DFT results

DD-r²SCANH predicts that LaSbS2F2 (space group Pmn21, #31) (biaxially strained by +1.5% in the (001) plane) has a theoretical band gap of 2.93 eV.
HSE predicts that PbZr (space group Cmcm, #63) has a theoretical band gap of 0.00 eV.
B3PW91 gives Al3InMg2O8 (space group R-3m, #166) a theoretical band gap of 5.59 eV.
PBE0 gives Ca2BaSeO6 (space group R-3, #148) (biaxially strained by -2% in the (0001) plane) a theoretical band gap of 5.59 eV.